Calculated properties

At the DFT-HSE06 level, O on C's site near the interface of nitrided SiO2 on the polar faces of 4H-SiC (3.3 Å into the 4H-SiC from interface 1, the Si face, (0001), of 4H-SiC against nitrided SiO2) (remark: one site in one model; this method missed its lab check) shows a trap energy E_T − E_V for the +2/+1 transition, with E_V of 4H-SiC of 1.88 eV and a trap energy E_T − E_V for the +1/0 transition, with E_V of 4H-SiC of 2.30 eV.